Calculated properties

InAl5P2BiAs3 in P1 / LMBJ / calculated Eg 1.6 eV
CaMgB8 in Pmn21 / DFT (PBEsol) (remark: doubtful: the gap is so narrow that the bands may be crossed or inverted) / calculated Eg 0.0 eV
K3Na3Cd3Sn2PbS12 in C2 / TASK / calculated Eg 2.4 eV
hexagonal W2N3 / HSE06+D3(BJ) / calculated Eg 0.0 eV
Mg5Rh4Ga2 in P-1, (001) surface, 22.4 Å film / r²SCAN+D3(BJ)-ATM+SOC / calculated Eg 0.0 eV
Zn2SnGeW2O12 in P-3 / HSE06 hybrid DFT / calculated Eg 3.9 eV
chalcopyrite CuGaSe2 / HSE06 hybrid DFT / calculated Eg 1.4 eV; vs experimental value: band gap 1.73 eV (chalcopyrite, low temperature)
Fe2Pd3Ni in C2/m, (100)-oriented surface, d_slab = 11.8 Å / HSE06 hybrid DFT / calculated Eg 0.0 eV
AgZnPO4 in I-4, (100)-oriented surface, d_slab = 12.8 Å / HSEsol / calculated Eg 3.7 eV
HfAu2Zn in Fm-3m, (110)-oriented surface, d_slab = 4.6 Å / HSE06 hybrid DFT / calculated Eg 0.0 eV
Ti2VMoC4 in R3m / DFT-LDA / calculated Eg 0.0 eV
Ti2Ru4Ni2Al3Si in I4mm / DFT (PBEsol) / calculated Eg 0.0 eV